Calculated properties

## 4H-SiC (space group P6₃mc) in which Cd replaces 2.78% of the Si atoms (1.3×10²¹ cm⁻³), periodic supercell, dopant charge state q = 0, h site next to 4 C, undoped r2SCAN cell parameters, site point group 3m, SOC not included
LAK on r²SCAN geometries results
remark: not checked against measurements; another form is close in energy, and other methods may prefer it
host-core-aligned shift of the conduction band minimum (CBM) with doping: 0.125 eV
spectral weight retained by the conduction band edge: 95 %
percentage contribution of cadmium to the conduction band minimum (CBM): 1.4 %
difference in conduction band edge energy between spin channels (minority minus majority): 0.019 eV

## 2H-MoS2 (P63/mmc) doped on the Mo site to Ti/(Ti + Mo) = 12.5% (2.3×10²¹ cm⁻³), neutral dopants periodically arranged in the layered bulk, cell fixed to the undoped r2SCAN+rVV10 one, spin-orbit interaction omitted
HSE06 on r²SCAN+rVV10 geometries results
remark: not checked against measurements; its carriers are neither clearly free nor bound
host-core-aligned shift of the conduction band minimum (CBM) with doping: 0.150 eV
spectral weight retained by the conduction band edge: 92 %
percentage contribution of titanium to the conduction band minimum (CBM): 2.0 %

## diamond (Fd-3m structure) in which indium substitutes for 3.12% of the carbon atoms (5.5×10²¹ impurities per cubic centimeter), regularly spaced neutral dopants, constrained to the pristine r2SCAN cell, no SO coupling
DFT (r2SCAN) results
remark: not checked against measurements; its carriers are neither clearly free nor bound
host-core-aligned shift of the conduction band minimum (CBM) with doping: 0.183 eV
spectral weight retained by the conduction band edge: 75 %
percentage contribution of indium to the conduction band minimum (CBM): 6.0 %